At the LAK ΔSCF on r2SCAN geometries level, an O atom (neighbours In at 2.09 Å (which has 5 O), In at 2.14 Å (5 O), In at 2.22 Å (5 O), In at 2.32 Å (5 O); 2.66 Å from the defect) at an O vacancy (charge +2; the missing O was bonded to 3 In; nearest metals In at 2.3 Å, In at 2.5 Å, In at 2.7 Å, Ga at 3.2 Å and Ga at 3.6 Å) in underdense amorphous InGaZnO4 of density 4.75 g/cm³ (remark: not checked against measurements; a learned potential made the glass; without the cell's charged background, about 0.2 eV higher per unit of positive charge) shows a ΔEB(O 1s) with respect to the pristine-film O average of 0.56 eV.